DFT results

La2TiNbN5 (Cmc21) by r2SCAN => r2SCAN gap without the coupling 0.57 eV
tetragonal AuRbTe2 (P4/mbm, No. 127) by r2SCAN => r2SCAN gap without the coupling 0.98 eV
monoclinic C2H6ONCl (P21/m, No. 11) by r2SCAN => r2SCAN gap without the coupling 4.74 eV
C14H8Cd3N10S6 (P-1) by r2SCAN => r2SCAN gap without the coupling 2.79 eV
rhombohedral ZnTl3Li3Br8 (R-3m, No. 166) by r2SCAN => r2SCAN gap without the coupling 2.25 eV
tetragonal BiCa2K2Sb (P4mm, No. 99) by r2SCAN => r2SCAN gap without the coupling 1.81 eV
K3AgHf3S8 (R-3m) by r2SCAN => r2SCAN gap without the coupling 0.39 eV
trigonal InCaCsCl6 (P312, No. 149) by r2SCAN => r2SCAN gap without the coupling 4.55 eV
orthorhombic BiRbF4 (Pmmn, No. 59) by r2SCAN => r2SCAN gap without the coupling 5.61 eV
rhombohedral HgK6F8 (R-3, No. 148) by r2SCAN => r2SCAN gap without the coupling 4.02 eV
triclinic Mo3Zn2Ag2O12 (P1, No. 1) by r2SCAN => r2SCAN gap without the coupling 2.47 eV
cubic TlRbFr2Br6 (Fm-3m, No. 225) by r2SCAN => r2SCAN gap without the coupling 2.08 eV